## Ru(10-15) with adsorbed Ru(C2H4)
optB88-vdW//rev-vdW-DF2 results
remark: the same calculation in rev-vdW-DF2 missed its lab check
formation energy, ΔE_form, using solid Ru, CH4 gas and H2 gas as references: 1.10 eV

## N on O's site in amorphous In-Ga-Zn oxide (In:Ga:Zn = 5:1:6), at an O site originally bonded to In at 2.03 Å, Zn at 2.05 Å, In at 2.09 Å, Zn at 2.44 Å, Fermi level at the conduction band minimum, against ½N2 and ½O2
HSE results
remark: a learned potential made the glass; not checked against measurements, and a related check on crystals missed; a single hole may be bound too weakly; one site in one model
charged-state formation energy (q = 0): 4.89 eV

## an O vacancy near the interface of amorphous Al2O3 on β-Ga2O3(-201), 1.0 Å into the amorphous Al2O3 from interface 2, at a site bonded to 3 Al, Fermi level at the VBM of β-Ga2O3, against O2 molecules
HISS results
remark: one site in one model; a lower structure may be missing; not checked against measurements
ΔH_f (q = +2): -3.80 eV

## BF adsorbed on W(110)
rev-vdW-DF2 results
remark: this method missed its lab check
formation energy E_f with respect to gaseous BH3, HF and H2: -2.83 eV

## interstitial O in amorphous In-Ga-Zn oxide (In:Ga:Zn = 2:1:1), at a site where it rests at charge 0 as a peroxide ion, with O bonded to In at 2.25 Å, In at 2.34 Å, and O bonded to In at 2.23 Å, In at 2.29 Å, In at 2.30 Å, Fermi level at the conduction band minimum, against ½O2
HSE results
remark: a learned potential made the glass; not checked against measurements, and a related check on crystals missed; a single hole may be bound too weakly; one site in one model; a lower form of another sort isn't counted
charged-state formation energy (q = -1): 0.51 eV

## Mo(111) with adsorbed CH3C(CH2)(CH3)N
r2SCAN+rVV10//rev-vdW-DF2 results
remark: the same calculation in rev-vdW-DF2 missed its lab check
formation energy E_f with respect to gaseous CH4, NH3 and H2: 2.01 eV

## Ta(NH2)Cl5 adsorbed on N-terminated ε-TaN(10-11)
RPBE//rev-vdW-DF2 results
remark: the same calculation in rev-vdW-DF2 missed its lab check; some starts fell apart, so it may be short-lived
formation energy (reference phases: Ta(s), HCl(g), NH3(g), H2(g)): -5.34 eV

## interstitially incorporated C close to where the SiO2 film meets the 4H-SiC(1-100) substrate, 0.9 Å into the 4H-SiC from interface 1, bonded to 3 C at charge +2, bonded to 3 C + 1 Si at charge -4, Fermi level at the VBM of 4H-SiC, against graphite
r²SCAN results
remark: one site in one model; includes a wider rearrangement of the stack; not checked against measurements
ΔH_f (q = +2): 1.93 eV